Crystal & Case & Theory & Remark & Segregation energy from a substitutional site in bulk CoSi2 (negative if bound) (most stable site) [eV] \\
\hline
Mn substituting for Si at the Σ9 (221)[1-10] symmetric tilt grain boundary in fluorite CoSi$_{2}$ & 1 solute atom per 1.27 nm² & DFT (PBEsol) & not checked against measurements; the solute relaxes over 1 Å off that site & -1.15 \\